Calculated properties

Compound  Space group  System  Theory  Remark  Result  measured
TiW2O8  P-3m1, #164  with the lattice vectors of ZrW2O8  rev-vdW-DF2  -  hole mass (harmonic mean over directions) 4.007 m_e  -
WMn2InB4  Pmmm, #47  -  DFT-LDA  doubtful  formation energy -0.25 eV/atom  -
lithium niobate-type MgTiO3  -  ε = +2.25% along [1-100], all other strain components zero  r2SCAN+rVV10  -  calculated band gap 3.92 eV  unstrained MgTiO3 (R-3): band gap 3.7 eV (298 K)
Ni2AuCuSn4  P-3m1, #164  -  DFT-LDA  -  volume 17.9 Å³/atom  -
CdPo  F-43m, #216  -  r²SCAN  -  shear modulus (Hill average) 11.41 GPa; Young's modulus (Hill average) 30.89 GPa; elastic constant C11 44.17 GPa; elastic constant C12 30.63 GPa; elastic constant C44 16.18 GPa; Poisson's ratio (Hill average) 0.353  -
Hg2TeS  P4/mmm  -  GGA-PBEsol  -  density of states within about 0.2 eV of the Fermi level 0.498 states/eV per atom; mean Fermi velocity 6.746 10⁵ m/s  -
alpha-SnSe  Pnma, #62  strained +2.4% in shear between [100] and [010]  GAM  -  onset of strong absorption (10 per μm) 1.459 eV; reflectance at 589 nm 49.35 %; refractive index at 589 nm 4.704; extinction coefficient at 589 nm 2.149; refractive index at 193 nm 0.875; extinction coefficient at 193 nm 2.021  unstrained SnSe (Pnma): refractive index 3.8 (at 589 nm)
Y4SnSbS2  P2/m  -1.6% biaxial strain in the (010) plane  AM05  -  density of states within about 0.2 eV of the Fermi level 0.326 states/eV per atom  -